PaNaRb₂Te₄ (P2/m, no. 10) | r2SCAN+rVV10 | Rb a-axis RMS displacement at 298 K 0.168 Å | r.m.s. amplitude of vibration of rubidium parallel to the b axis at 298 K 0.157 Å | square root of the c-axis mean-square displacement (MSD) of Rb at 298 K 0.146 Å | Na a-axis RMS displacement at 298 K 0.153 Å | r.m.s. amplitude of vibration of sodium parallel to the b axis at 298 K 0.173 Å | square root of the c-axis mean-square displacement (MSD) of Na at 298 K 0.172 Å
Sr(OH)I (Pnma) | r²SCAN | Sr a-axis RMS displacement at 298 K 0.132 Å | r.m.s. amplitude of vibration of strontium parallel to the b axis at 298 K 0.114 Å | square root of the c-axis mean-square displacement (MSD) of Sr at 298 K 0.154 Å | O a-axis RMS displacement at 298 K 0.127 Å | r.m.s. amplitude of vibration of oxygen parallel to the b axis at 298 K 0.124 Å | square root of the c-axis mean-square displacement (MSD) of O at 298 K 0.140 Å
Hf₅ScN₆ (C2/m, no. 12) | r²SCAN | Sc a-axis RMS displacement at 298 K 0.057 Å | r.m.s. amplitude of vibration of scandium parallel to the b axis at 298 K 0.057 Å | square root of the c-axis mean-square displacement (MSD) of Sc at 298 K 0.056 Å | Hf a-axis RMS displacement at 298 K 0.053 Å | r.m.s. amplitude of vibration of hafnium parallel to the b axis at 298 K 0.052 Å | square root of the c-axis mean-square displacement (MSD) of Hf at 298 K 0.052 Å
CdInPSe (R3m) | r2SCAN+rVV10 | square root of the c-axis mean-square displacement (MSD) of Se at 298 K 0.108 Å | 298 K rms displacement ⟨u_⊥c²⟩^(1/2) of selenium atoms 0.124 Å
Ag₂Ba₃S₄ (C2/m, no. 12) | r2SCAN+rVV10 | Ag a-axis RMS displacement at 298 K 0.150 Å | r.m.s. amplitude of vibration of silver parallel to the b axis at 298 K 0.150 Å | square root of the c-axis mean-square displacement (MSD) of Ag at 298 K 0.119 Å | Ba a-axis RMS displacement at 298 K 0.106 Å | r.m.s. amplitude of vibration of barium parallel to the b axis at 298 K 0.101 Å | square root of the c-axis mean-square displacement (MSD) of Ba at 298 K 0.107 Å
ordered FeSe₀.₅S₁.₅ (Pm, no. 6) | r²SCAN | S a-axis RMS displacement at 298 K 0.059 Å | r.m.s. amplitude of vibration of sulfur parallel to the b axis at 298 K 0.059 Å | square root of the c-axis mean-square displacement (MSD) of S at 298 K 0.056 Å
Ba₂HOBr (P3m1, no. 156) | r2SCAN+rVV10 | square root of the c-axis mean-square displacement (MSD) of Ba at 298 K 0.103 Å | 298 K rms displacement ⟨u_⊥c²⟩^(1/2) of barium atoms 0.106 Å | square root of the c-axis mean-square displacement (MSD) of O at 298 K 0.113 Å | 298 K rms displacement ⟨u_⊥c²⟩^(1/2) of oxygen atoms 0.122 Å | square root of the c-axis mean-square displacement (MSD) of H at 298 K 0.183 Å | 298 K rms displacement ⟨u_⊥c²⟩^(1/2) of hydrogen atoms 0.167 Å
In₂CdSe₄ (I4̄2m, no. 121) | r2SCAN+rVV10 | square root of the c-axis mean-square displacement (MSD) of Cd at 298 K 0.130 Å | 298 K rms displacement ⟨u_⊥c²⟩^(1/2) of cadmium atoms 0.141 Å | square root of the c-axis mean-square displacement (MSD) of In at 298 K 0.126 Å | 298 K rms displacement ⟨u_⊥c²⟩^(1/2) of indium atoms 0.115 Å | square root of the c-axis mean-square displacement (MSD) of Se at 298 K 0.117 Å | 298 K rms displacement ⟨u_⊥c²⟩^(1/2) of selenium atoms 0.119 Å
Sn₂Ru₃Nb₂ (R3m, no. 160) | r²SCAN | square root of the c-axis mean-square displacement (MSD) of Nb at 298 K 0.060 Å | 298 K rms displacement ⟨u_⊥c²⟩^(1/2) of niobium atoms 0.060 Å | square root of the c-axis mean-square displacement (MSD) of Ru at 298 K 0.057 Å | 298 K rms displacement ⟨u_⊥c²⟩^(1/2) of ruthenium atoms 0.057 Å | square root of the c-axis mean-square displacement (MSD) of Sn at 298 K 0.064 Å | 298 K rms displacement ⟨u_⊥c²⟩^(1/2) of tin atoms 0.062 Å
C8H6O6Pb (P-1) | r2SCAN+rVV10 | Pb a-axis RMS displacement at 298 K 0.145 Å | r.m.s. amplitude of vibration of lead parallel to the b axis at 298 K 0.103 Å | square root of the c-axis mean-square displacement (MSD) of Pb at 298 K 0.104 Å | H a-axis RMS displacement at 298 K 0.212 Å | r.m.s. amplitude of vibration of hydrogen parallel to the b axis at 298 K 0.154 Å | square root of the c-axis mean-square displacement (MSD) of H at 298 K 0.154 Å
SmLi₃Sb₂ (P3̄m1, no. 164) | r²SCAN | square root of the c-axis mean-square displacement (MSD) of Li at 298 K 0.153 Å | 298 K rms displacement ⟨u_⊥c²⟩^(1/2) of lithium atoms 0.138 Å | square root of the c-axis mean-square displacement (MSD) of Sm at 298 K 0.087 Å | 298 K rms displacement ⟨u_⊥c²⟩^(1/2) of samarium atoms 0.093 Å | square root of the c-axis mean-square displacement (MSD) of Sb at 298 K 0.093 Å | 298 K rms displacement ⟨u_⊥c²⟩^(1/2) of antimony atoms 0.088 Å
VAgP₂S₆ (P2/c, no. 13) | r2SCAN+rVV10 | P a-axis RMS displacement at 298 K 0.121 Å | r.m.s. amplitude of vibration of phosphorus parallel to the b axis at 298 K 0.096 Å | square root of the c-axis mean-square displacement (MSD) of P at 298 K 0.095 Å | S a-axis RMS displacement at 298 K 0.141 Å | r.m.s. amplitude of vibration of sulfur parallel to the b axis at 298 K 0.117 Å | square root of the c-axis mean-square displacement (MSD) of S at 298 K 0.111 Å
Ruddlesden-Popper Ru₂Ca₃O₇ | r²SCAN | Ca a-axis RMS displacement at 298 K 0.077 Å | r.m.s. amplitude of vibration of calcium parallel to the b axis at 298 K 0.089 Å | square root of the c-axis mean-square displacement (MSD) of Ca at 298 K 0.085 Å | Ru a-axis RMS displacement at 298 K 0.057 Å | r.m.s. amplitude of vibration of ruthenium parallel to the b axis at 298 K 0.055 Å | square root of the c-axis mean-square displacement (MSD) of Ru at 298 K 0.053 Å
Ba2MnB6O12 (R-3) | r2SCAN+U | square root of the c-axis mean-square displacement (MSD) of O at 298 K 0.145 Å | 298 K rms displacement ⟨u_⊥c²⟩^(1/2) of oxygen atoms 0.085 Å
AgMnCrS4 (Imma) | r²SCAN | Ag a-axis RMS displacement at 298 K 0.104 Å | r.m.s. amplitude of vibration of silver parallel to the b axis at 298 K 0.114 Å | square root of the c-axis mean-square displacement (MSD) of Ag at 298 K 0.110 Å | Mn a-axis RMS displacement at 298 K 0.083 Å | r.m.s. amplitude of vibration of manganese parallel to the b axis at 298 K 0.086 Å | square root of the c-axis mean-square displacement (MSD) of Mn at 298 K 0.084 Å
Ba₂SiS₄ (P2₁/m, no. 11) | r2SCAN+rVV10 | S a-axis RMS displacement at 298 K 0.115 Å | r.m.s. amplitude of vibration of sulfur parallel to the b axis at 298 K 0.119 Å | square root of the c-axis mean-square displacement (MSD) of S at 298 K 0.107 Å
Mn₃CoO₈ (P6₃mc, no. 186) | r2SCAN+U | square root of the c-axis mean-square displacement (MSD) of Co at 298 K 0.051 Å | 298 K rms displacement ⟨u_⊥c²⟩^(1/2) of cobalt atoms 0.053 Å | square root of the c-axis mean-square displacement (MSD) of Mn at 298 K 0.061 Å | 298 K rms displacement ⟨u_⊥c²⟩^(1/2) of manganese atoms 0.051 Å | square root of the c-axis mean-square displacement (MSD) of O at 298 K 0.069 Å | 298 K rms displacement ⟨u_⊥c²⟩^(1/2) of oxygen atoms 0.065 Å
Sc₃C₄ (P4/mnc, no. 128) | r²SCAN | square root of the c-axis mean-square displacement (MSD) of Sc at 298 K 0.065 Å | 298 K rms displacement ⟨u_⊥c²⟩^(1/2) of scandium atoms 0.064 Å | square root of the c-axis mean-square displacement (MSD) of C at 298 K 0.080 Å | 298 K rms displacement ⟨u_⊥c²⟩^(1/2) of carbon atoms 0.073 Å
stannite ZnCu₂SiTe₄ | r2SCAN+rVV10 | square root of the c-axis mean-square displacement (MSD) of Cu at 298 K 0.126 Å | 298 K rms displacement ⟨u_⊥c²⟩^(1/2) of copper atoms 0.123 Å | square root of the c-axis mean-square displacement (MSD) of Zn at 298 K 0.122 Å | 298 K rms displacement ⟨u_⊥c²⟩^(1/2) of zinc atoms 0.120 Å | square root of the c-axis mean-square displacement (MSD) of Si at 298 K 0.095 Å | 298 K rms displacement ⟨u_⊥c²⟩^(1/2) of silicon atoms 0.098 Å
CoMgF₆ (R3̄, no. 148) | r2SCAN+U | square root of the c-axis mean-square displacement (MSD) of Mg at 298 K 0.084 Å | 298 K rms displacement ⟨u_⊥c²⟩^(1/2) of magnesium atoms 0.087 Å | square root of the c-axis mean-square displacement (MSD) of Co at 298 K 0.070 Å | 298 K rms displacement ⟨u_⊥c²⟩^(1/2) of cobalt atoms 0.074 Å | square root of the c-axis mean-square displacement (MSD) of F at 298 K 0.105 Å | 298 K rms displacement ⟨u_⊥c²⟩^(1/2) of fluorine atoms 0.103 Å
BaBi6O4(PO4)4 (P-1) | r²SCAN | P a-axis RMS displacement at 298 K 0.079 Å | r.m.s. amplitude of vibration of phosphorus parallel to the b axis at 298 K 0.082 Å | square root of the c-axis mean-square displacement (MSD) of P at 298 K 0.083 Å | O a-axis RMS displacement at 298 K 0.108 Å | r.m.s. amplitude of vibration of oxygen parallel to the b axis at 298 K 0.110 Å | square root of the c-axis mean-square displacement (MSD) of O at 298 K 0.106 Å
CdSrOS (P6₃mc, no. 186) | r²SCAN | square root of the c-axis mean-square displacement (MSD) of Sr at 298 K 0.117 Å | 298 K rms displacement ⟨u_⊥c²⟩^(1/2) of strontium atoms 0.090 Å | square root of the c-axis mean-square displacement (MSD) of Cd at 298 K 0.103 Å | 298 K rms displacement ⟨u_⊥c²⟩^(1/2) of cadmium atoms 0.116 Å | square root of the c-axis mean-square displacement (MSD) of O at 298 K 0.102 Å | 298 K rms displacement ⟨u_⊥c²⟩^(1/2) of oxygen atoms 0.102 Å
SrMg2Ga2N4 (Cm) | r²SCAN | Ga a-axis RMS displacement at 298 K 0.064 Å | r.m.s. amplitude of vibration of gallium parallel to the b axis at 298 K 0.063 Å | square root of the c-axis mean-square displacement (MSD) of Ga at 298 K 0.062 Å | N a-axis RMS displacement at 298 K 0.074 Å | r.m.s. amplitude of vibration of nitrogen parallel to the b axis at 298 K 0.069 Å | square root of the c-axis mean-square displacement (MSD) of N at 298 K 0.074 Å
Cu₂SrGe₂ (I4/mmm, no. 139) | r²SCAN | square root of the c-axis mean-square displacement (MSD) of Sr at 298 K 0.090 Å | 298 K rms displacement ⟨u_⊥c²⟩^(1/2) of strontium atoms 0.080 Å | square root of the c-axis mean-square displacement (MSD) of Cu at 298 K 0.091 Å | 298 K rms displacement ⟨u_⊥c²⟩^(1/2) of copper atoms 0.115 Å | square root of the c-axis mean-square displacement (MSD) of Ge at 298 K 0.093 Å | 298 K rms displacement ⟨u_⊥c²⟩^(1/2) of germanium atoms 0.089 Å